{"formula": "PbHg8Zn7O16", "sg": "C2/m", "xc": "r²SCANh", "calculated band gap [eV]": 1.71}
{"formula": "CuMgInTe3", "sg": "C2221", "xc": "an optimally tuned hybrid (PBE-based, with a spin-orbit correction)", "calculated Eg^dir − Eg (optimally tuned hybrid) [eV]": 0.00}
{"formula": "KAg3TiSe4", "sg": "P-43m", "xc": "r²SCAN+rVV10", "magnetic moment [Bohr magnetons per atom]": 0.00}
{"formula": "Ag2MoBr6", "sg": "P-31c", "case": "(0001) surface", "xc": "r²SCAN+rVV10", "E_ads of CO (this calculation's functional) [eV]": -0.252, "intramolecular bond distance in adsorbed CO [angstrom]": 1.138}